We ran DFT (LDA) on Hf3Fe2In (space group P4/mmm) and found that its DOS near EF (about ±0.4 eV) is 0.707 states/eV per atom.

When BaSr11Ti2O16 (space group Pmmm) is calculated with DFT-HSE06, the unit-cell parameter a is 7.066 Å, the b-axis length is 7.155 Å and the c-axis lattice parameter is 10.08 Å.

When the (010) surface plane of ordered InP0.2As0.2Sb0.6 (space group Imm2, no. 44) (d_slab = 6.7 Å) is calculated with DFT-PBEsol, the surface energy per unit area is 0.51 J/m².

When the (111) surface plane of Cs2NpBr6 (space group Fm-3m, no. 225) (d_slab = 19.0 Å) is calculated with DFT-r2SCAN, the largest atomic spin magnetic moment is 3.183 μB.

We ran DFT-r2SCAN on a thin film exposing the (100) face of Au4Cu5Zn (thickness: approx. 13 Å, indexing: ordered cell, substitution: Hg for outermost Au) and found that its electron work function is 4.32 eV.

When U-site La (LaU) in cubic Laves phase UIr2 (1/8 substitution) is calculated with DFT-HSE06, the DOS near EF (about ±0.4 eV) is 0.757 states/eV per atom, the spin polarization around the Fermi energy is 27.19 % and the largest atomic spin magnetic moment is 2.195 μB.

We ran DFT-r2SCAN on a thin film exposing the (010) face of FeCo5 (thickness of about 10 Å, with substitution of the outermost Co by Ni) and found that its electron work function is 4.53 eV.

We ran DFT-r2SCAN on Mg-site Cu (CuMg) in MgLa2SiO6 (space group R-3, no. 148) (1/7 substitution) (remark: doubtful: the run may have ended in a false, metastable or unconverged electronic or spin state) and found that its substitution energy is 5.56 eV.

When Au-site Pt (PtAu) (site 2 of 2) in CsAuF4 (space group C2/m, no. 12) (1/4 substitution) is calculated with TASK, the calculated largest gap near EF is 1.437 eV and the calculated HOMO-LUMO energy gap ΔEHL is 0.531 eV.

We ran rVV10 on a 2D form of VPdTe4 (space group Cm, no. 8) (layer number N = 1) (remark: doubtful) and found that its electron work function is 4.74 eV.

We ran DFT-r2SCAN on FeCo2Pt (space group P4mm, no. 99) and found that its net magnetization is 1.75 μ_B/atom.

We ran DFT-r2SCAN on the (10-10) surface of MnIr3Al2 (space group P-3m1) (14.7 Å film) and found that its electron work function is 4.75 eV.

We ran PET-OMat-S (machine-learned potential) on Sn-site Cd (CdSn) in Zr6AuSn (space group Pm-3, no. 200) (1/4 substitution) and found that its substitution energy is 1.25 eV.

When a neutral Zn vacancy (site 1 of 3) in Mg3La2Zn3 (space group R3m) (32-atom cell, from the pure elements) is calculated with PBEsol+D3(BJ) (remark: doubtful: it includes the strain energy of another functional's geometry), the formation energy E_f is 1.01 eV.

When B2 RuSi is calculated with MS-PBEl, the DOS near EF (about ±0.4 eV) is 0.128 states/eV per atom.

We ran MACE-MPA-0 (machine-learned potential) on Y-site Ta (TaY) in YSc4Hf (space group Amm2, no. 38) (1/6 substitution) and found that its substitution energy is 0.49 eV.

We ran MS-B86bl on the (001) surface plane of Ni4AgS8 (space group F-43m, no. 216) (d_slab = 14.4 Å) (remark: doubtful: it includes the strain energy of another functional's geometry) and found that its surface energy per unit area is 0.18 J/m².

We ran DFT-HSE06 on the (11-20) surface of TiVInC (space group P63mc) (7.6 Å film) (remark: doubtful: it includes the strain energy of another functional's geometry) and found that its surface energy per unit area is 2.25 J/m².

When a neutral Cl-on-Br antisite in Rb2MnCl5Br (space group I4mm) (36-atom cell) is calculated with DFT-r2SCAN, the total spin magnetic moment of the cell is 12 μB and the largest atomic spin magnetic moment is 3.107 μB.

When a neutral vacancy on the Cu sublattice (VCu) (site 4 of 5) in Au3Cu5Sn8 (space group P3m1, no. 156) (supercell size: 48 atoms, reference: pure elements) is calculated with DFT-PBEsol, the formation energy E_f is 0.42 eV.

When the (11-20) surface plane of FeCo2Ni2 (space group R3m, no. 160) (d_slab = 3.7 Å) is calculated with DFT (LDA) (remark: doubtful), the spin polarization around the Fermi energy is -78.04 %.

We ran PET-MAD-S 1.6 (machine-learned potential) on the (10-10) surface plane of CaSb (space group P6_3/mmc, no. 194) (d_slab = 16.4 Å) (remark: doubtful: the cells may differ in a second way, such as a distortion that only some of them made, so their differences needn't come from the stated change) and found that its surface energy per unit area is 0.56 J/m².

When Ga substituting for Ge (site 3 of 7) in Ge7C (space group Pm) (1 in 28) is calculated with DFT-r2SCAN, the DOS near EF (about ±0.4 eV) is 0.111 states/eV per atom.

When B substituting for C in RbCuC2 (space group P42/mmc) (1 in 16) is calculated with DFT-PBEsol (remark: doubtful), the substitution energy is 2.24 eV.